Mo (space group Im-3m), ordered alloy with V substituting for 1 of 16 Mo atoms, Mo15V (Pm-3m), neutral cell, [100] uniaxial tension with lateral and shear stresses relaxed by DFT (r2SCAN) → [010] lateral strain at a longitudinal tensile strain of 1% -0.2 %, [010] lateral strain at a longitudinal tensile strain of 2.5% -0.6 %, [010] lateral strain at a longitudinal tensile strain of 5% -1.2 %, [010] lateral strain at a longitudinal tensile strain of 7.5% -1.8 %, [010] lateral strain at a longitudinal tensile strain of 10% -2.4 %, [010] lateral strain at a longitudinal tensile strain of 12.5% -3.2 %
additional Ta atom in organosilicate glass (SiCOH) with a 25% fraction of CH2 bridging groups, charge state q = +1, arithmetic mean over cells by DFT (r2SCAN) (remark: the glass is a bond-switching model; an electronic state is unsure; a saddle is unconfirmed) → Bader net charge q_B of Ta at the top of the migration barrier 1.73 e, total spin magnetic moment at the top of the migration barrier 0.7 μ_B, NN distance of Ta (migration transition state, TS) 1.79 Å, strain energy of the amorphous host at the migration saddle point 8.86 eV
Cl-passivated Ge(110), reaction BH3(g) + Cl* → BH2* + HCl(g) (exchange with a surface group; the two bonds swap partners) at a surface Ge atom, surface cell area 1.36 nm² by ωB97M-V//r2SCAN+rVV10 (remark: not checked against measurements; includes the strain of a crowded layer) → adsorption energy before reaction, E(adsorbed) − E(separated) -0.19 eV, reaction energy from separated reactants to separated products -0.03 eV
CH2CH2OH adsorbed on (0001)-oriented ruthenium after prior adsorption of 1.9 C₅H₅ groups per nm², 1.59 nm² surface supercell by rev-vdW-DF2 (remark: this method missed its lab check on clean surfaces) → E_form (ref. CH4(g), H2O(g), H2(g)) 1.36 eV
a-In2O3, O atom (bonded to 4 In; 3.00 Å from the defect) at interstitial H (charge -1; as H on metal; nearest metals In at 1.9 Å, In at 2.8 Å, In at 2.8 Å, In at 3.1 Å and In at 3.5 Å) by DFT (r2SCAN) (remark: not checked against measurements; a learned potential made the glass; usually not the lowest form at this charge; without the cell's charged background, about 0.2 eV higher per unit of positive charge; with the core hole its sign may differ) → O 1s binding energy shift without final-state effects, relative to the O average in the defect-free film 0.24 eV, ΔE_B(O 1s, initial state) with respect to the same site in the defect-free cell -0.06 eV
beta-Si3N4 (10-10) (clean surface), surface N atom (bonded to H and 2 Si; 0.1 Å below the adsorbate-free surface's top heavy atom) beside reacted HBr (split into Br (on Si) and H (on N)), at a coverage of 0.76/nm² by r2SCAN ΔSCF on r2SCAN+rVV10 geometries (remark: its lab check passed, but had no case like this; other products may be lower) → N 1s core-level binding energy (CLBE, from the surface's pre-adsorption vacuum level, aligned to one measured peak) 403.38 eV, N 1s CLS relative to the substrate component -0.13 eV, initial-state part of BE(N 1s) − BE(substrate N 1s) -0.60 eV, screening component of the substrate-referenced nitrogen 1s binding-energy shift 0.47 eV
C6H6 adsorbed on Si/Ti-terminated C54-TiSi2(131) (axes a < b < c) by detailed balance with unit sticking on rev-vdW-DF2 (remark: this method missed its lab check on binding energies) → log10(k_des/s⁻¹) at 200 °C 2.0, log10(k_des/s⁻¹) at 300 °C 4.5, log10(k_des/s⁻¹) at 400 °C 6.3
bare Cu(111), O atom (bonded to C and Si, and to Cu of the surface; one of 2 alike) of intact adsorbed SiMe(OMe)3, coverage 1.14 per nm² by r2SCAN on r2SCAN+rVV10 geometries (remark: the hole is probably overscreened in this small cell) → q_Bader(O) with the core hole (hole charge included) -0.82 e, change in adsorbate Bader electron population from the ground state to the core-hole state (overestimates electron transfer) 0.34
substitutional Mn on Al sites at the RuAl(110)/O-terminated α-quartz SiO2(0001) coincidence interface, 1 solute per 1.26 nm², 10:6 surface unit cell match, twist angle 0°, SiO2 strain 1.1% and -1% by DFT (r2SCAN) (remark: not checked against measurements; an idealized interface, with no sites tried inside the SiO2; the partner has distorted; the host has moments that may be an artifact; the interface was relaxed in a higher electronic state; the conductor would break within itself first; the fracture surfaces are metastable; the bare oxygen-rich face may have a lower form) → energy to move a solute from a substitutional site in bulk RuAl to the RuAl fracture surface (negative if bound) -0.49 eV
Cl adsorbed on Si-terminated TaSi2(10-12), 1.0 × 10¹⁴ Cl atoms/cm², lowest-energy position by r2SCAN+rVV10 on rescaled rev-vdW-DF2 geometries (remark: the same calculation in rev-vdW-DF2 missed its lab check on pure metals; a host atom moved far off its site) → Cl adsorption energy relative to gas-phase HCl − ½ H2, negative when exothermic -1.32 eV
F adatom on Mg(0001) by transition-state theory on PBEsol with r2SCAN+rVV10's prefactor (remark: the same calculation in r2SCAN+rVV10 missed its lab check on barriers) → per-path rate constant for hopping in the lowest-barrier direction at 25 °C 6.2e+08 s⁻¹, per-path rate constant for hopping in the lowest-barrier direction at 100 °C 3.6e+09 s⁻¹, per-path rate constant for hopping in the lowest-barrier direction at 250 °C 2.7e+10 s⁻¹, per-path rate constant for hopping in the lowest-barrier direction at 400 °C 8.3e+10 s⁻¹
non-crystalline In–Ga–Zn oxide with [In]:[Ga]:[Zn] = 1:1:2, O atom (bonded to 3 Zn; 3.35 Å from the defect) at interstitial H (charge -1; as H on metal; nearest metals Zn at 1.7 Å, Zn at 1.8 Å, Zn at 2.8 Å, Zn at 3.0 Å and In at 3.0 Å) by DFT (r2SCAN) (remark: such values missed their lab check; a learned potential made the glass; usually not the lowest form at this charge) → NQCC C_Q for ¹⁷O 4.09 MHz, electric-field-gradient (EFG) asymmetry η 0.21
Rh interstitial in a-Ge2As3Se5, charge state q = +1, arithmetic mean over cells by PBEsol on r2SCAN geometries (remark: not checked against measurements; a learned potential made the glass; the guest binds to a flaw of the glass in some cells; may be too low, as a lower state was found; a lower path may be missing) → energy barrier to migrate 10 Å from the most stable site 1.62 eV
amorphous ternary oxide containing indium and gallium in a mole ratio of 3 to 1, In atom (with a share of the trapped electrons; neighbours O at 2.10, 2.16, 2.17, 2.23 and 2.36 Å; nearest metal In at 3.21 Å; 2.29 Å from the defect) at an O vacancy (charge 0; the missing O was bonded to 4 In; nearest metals In at 1.7 Å, In at 2.3 Å, In at 2.6 Å, In at 2.7 Å and Ga at 2.9 Å) by LAK ΔSCF on r2SCAN geometries (remark: not checked against measurements; a learned potential made the glass; it may ionize in a larger cell) → indium 3d core-level binding energy minus its mean value in the film without defects -0.31 eV
amorphous In-Ga-Zn oxide (In:Ga:Zn = 3:1:1), O atom (neighbours In at 2.06 Å (which has 6 O), In at 2.07 Å (5 O), In at 2.14 Å (5 O)), defect-free, quenched sample 6, 1 eV broadening, energy scale calibrated to ZnO's measured peak by LAK with a full core hole on r2SCAN geometries (remark: such values missed their lab check; a learned potential made the glass) → O K-edge absorption threshold (taken at a cross-section of 0.25 Mb) 531.20 eV, centre of gravity of the oxygen K-edge X-ray absorption spectrum over 528–548 eV 538.57 eV, O K-edge NEXAFS peak position (1st of 3) 532.7 eV, O K-edge photoabsorption peak location (no. 2 of 3) 537.9 eV, oxygen K-edge NEXAFS peak position (3rd peak out of 3) 541.7 eV
amorphous ternary oxide containing indium and gallium in a mole ratio of 1 to 2, O atom (bonded to 1 In and 2 Ga at 1.88 to 2.11 Å), undefected host, quenched structure no. 7 by LAK on r2SCAN geometries (remark: such values missed their lab check; a learned potential made the glass) → NQCC C_Q for ¹⁷O 4.71 MHz
Rh(111) (clean surface), C atom (bonded to 3 H and N, and to Rh of the surface) of intact adsorbed Ta(NMe2)5, at a coverage of 1.01/nm² by r2SCAN ΔSCF on r2SCAN+rVV10 geometries (remark: not checked against measurements; at best metastable, as a reacted form is lower) → C 1s binding energy plus the adsorbate-free surface's work function, minus the 1s binding energy of C bonded to 3 H and N in gas-phase Ta(NMe2)5 -0.32 eV
nitrogen vacancy with an added fluorine atom near the interface of Si3N4 deposited on the polar faces of GaN, 5.1 Å into amorphous Si3N4 from interface 1 (Ga face, (0001), of GaN) by hybrid DFT (HSE06) (remark: one site in one model; this method missed its lab check) → isotropic 29Si hyperfine parameter at the most spin-polarized atom in charge state +1 -1116.6 MHz
fluorinated monoclinic ZrO2(-111), with 18.0 F per nm², ligand transfer F* + SiBr4 → Br* + SiFBr3, which hands Br to a top Zr atom (originally bonded to 5 F and 3 O), 1.33 nm² cell by ωB97M-V//r2SCAN+rVV10 (remark: not checked against measurements; the starting site has a lower form; the surface is metastable, as it has a lower form) → E_ads of the reactant prior to reaction (more negative = stronger binding) -0.56 eV, energy change from the separated reactants to the products as adsorbed, desorption not included -0.27 eV, energy of reaction from isolated reactants to desorbed products, with the surface in its most stable structure found -0.11 eV
SiH3CH3 adsorbed on Si-terminated MnP-type RhSi(011) (axes b < a < c) precovered with 4.4 CH2CHCH2 per nm², 1.58 nm² surface supercell by RPBE//rev-vdW-DF2 (remark: the same calculation in rev-vdW-DF2 missed its lab check on clean surfaces; it binds differently on the clean surface) → weakening of adsorption relative to the clean surface (positive if weaker) -0.01 eV
3C-SiC (space group F-43m) doped with 1.5×10²¹ cm⁻³ Be occupying 3.12% of the Si sites, periodic impurity array (q = 0), undoped r2SCAN latt. params., site sym. 3m, w/o SOC by DFT (r2SCAN) (remark: not checked against measurements; another form is close in energy, and other methods may prefer it; its carriers are neither clearly free nor bound) → doped-to-pristine valence band velocity ratio with band folding removed, at the level reached by one hole per dopant 0.95, unfolded VB spectral weight retention at the one-hole-per-dopant level 80 %, Be character of the VB at the one-hole-per-dopant Fermi level 4.5 %, percentage of valence-band character on the replaced atom in the pristine host at the Fermi energy set by one hole per dopant 0.8 %
Si dangling bond (backed by three C) with Sb in place of the Si near the interface of nitrided SiO2 on the polar faces of 4H-SiC, interface 1, nitrided SiO2 against the Si face ((0001)) of 4H-SiC, 0.7 Å into the 4H-SiC by HISS (remark: one site in one model; not checked against measurements) → passivation reaction energy (negative if exothermic) exchanging atoms with rhombohedral Sb and Si (Fermi level at mid-gap of 4H-SiC) 0.48 eV
Cr substituting for Ga at the 180° domain wall on (21-30) in wurtzite GaN, kinked IDB*, kink spacing 2½ cells, migrating by kink motion, charge state 0, one defect per 87 Å² of wall by LDA on r2SCAN+rVV10 geometries (remark: not checked against measurements; one structure has almost no gap) → defect–domain-wall binding energy (positive = attractive) 0.304 eV, absolute energy difference between the two domains 0.003 eV
zircon-type ZrSiO4, antimony dopant on a silicon site (Sb_Si), Δμ_i = 0 for all elements, relative to the elemental phases by r2SCAN with HSE06 band edges (remark: not converged with the cell's size; not checked against measurements) → formation energy (E_F = E_g/2) 7.44 eV, q minimizing the formation energy E_f(q) at E_F = E_g/2 above the VBM 1 e